Calculated properties

Crystal	Functional	Work of separation W_sep [J/m2]	Shortest nearest-neighbor distance across the interface [angstrom]	Interface dipole Δ [eV]
rhombohedral Bi2Te3(0001)/cubic SrTiO3(110) stack	r2SCAN+rVV10	0.322	3.20	0.0422